compound  space group  case  theory  density of states within about 0.2 eV of the Fermi energy [states/eV per atom]  near-E_F spin polarization [%]  largest on-site spin moment [μ_B]
CrRh₃(111)  Pm3̄m, No. 221  8.6 Å thick film  LDA (VWN)  1.277  23.01  2.567